{"formula": "rhombohedral Sc3Fe7Ga2", "sg": "R-3m", "xc": "r2SCAN + SOC", "orbital moments (spins along c, Ga) [μB]": 0.000, "orbital moments (spins along a, Ga) [μB]": -0.002}
{"formula": "rhombohedral Sc3TiFe8", "sg": "R3m", "xc": "r2SCAN + SOC", "orbital moments (spins along c, Ti) [μB]": -0.020, "orbital moments (spins along a, Ti) [μB]": -0.020}
{"formula": "MgMnCu4Ga2", "sg": "P4/mmm", "xc": "r2SCAN + SOC", "orbital moments (spins along c, Mn) [μB]": 0.008, "orbital moments (spins along a, Mn) [μB]": 0.008}
{"formula": "tetragonal Ca2FeNi3As4", "sg": "P-4m2", "xc": "r2SCAN + SOC", "orbital moments (spins along c, Fe) [μB]": 0.053, "orbital moments (spins along a, Fe) [μB]": 0.076}
{"formula": "tetragonal SrFe2C2", "sg": "I4/mmm", "xc": "r2SCAN + SOC", "orbital moments (spins along a, Fe) [μB]": 0.039}
{"formula": "cubic TaFeIrGa", "sg": "F-43m", "xc": "r2SCAN + SOC", "orbital moments (spins along c, Fe) [μB]": 0.055, "orbital moments (spins along c, Ir) [μB]": 0.030, "orbital moments (spins along a, Fe) [μB]": 0.041, "orbital moments (spins along a, Ir) [μB]": 0.009}
{"formula": "tetragonal TiV2Fe3", "sg": "P4/mmm", "xc": "r2SCAN + SOC", "orbital moments (spins along c, Ti) [μB]": -0.023, "orbital moments (spins along a, Ti) [μB]": -0.023}
{"formula": "CoPt3", "sg": "R-3m", "xc": "r2SCAN + SOC", "orbital moments (spins along a, Co) [μB]": 0.043}
{"formula": "tetragonal VFe2Co", "sg": "P4/mmm", "xc": "r2SCAN + SOC", "orbital moments (spins along c, Fe) [μB]": 0.055, "orbital moments (spins along a, Fe) [μB]": 0.054}
{"formula": "trigonal Fr2NaCrH6", "sg": "P-3m1", "xc": "r2SCAN + SOC", "orbital moments (spins along [0.05 0.11 1], Cr) [μB]": -0.027, "orbital moments (spins along a, Cr) [μB]": -0.020}
{"formula": "tetragonal YMg6Ti", "sg": "P4/mmm", "xc": "r2SCAN + SOC", "orbital moments (spins along c, Y) [μB]": -0.013, "orbital moments (spins along c, Ti) [μB]": -0.023, "orbital moments (spins along a, Y) [μB]": -0.012, "orbital moments (spins along a, Ti) [μB]": -0.020}
{"formula": "monoclinic Bi2MnSe4", "sg": "C2/m", "xc": "r2SCAN + SOC", "orbital moments (spins along b, Mn) [μB]": 0.015, "orbital moments (spins along [2 0 −3], Bi) [μB]": -0.003, "orbital moments (spins along [2 0 −3], Mn) [μB]": 0.016}
{"formula": "tetragonal CaFeP", "sg": "P4/nmm", "xc": "r2SCAN + SOC", "orbital moments (spins along c, Fe) [μB]": 0.064, "orbital moments (spins along a, Fe) [μB]": 0.057}
{"formula": "Sc6MnAl2", "sg": "P-62m", "xc": "r2SCAN + SOC", "orbital moments (spins along c, Mn) [μB]": 0.012, "orbital moments (spins along a, Mn) [μB]": 0.014}
{"formula": "trigonal CoIr2", "sg": "P-3m1", "xc": "r2SCAN + SOC", "orbital moments (spins along c, Ir) [μB]": 0.020, "orbital moments (spins along a, Co) [μB]": 0.076, "orbital moments (spins along a, Ir) [μB]": 0.028}
{"formula": "monoclinic CuNiSe4", "sg": "P21/c", "xc": "r2SCAN + SOC", "orbital moments (spins along [−0.98 0 1], Ni) [μB]": 0.067}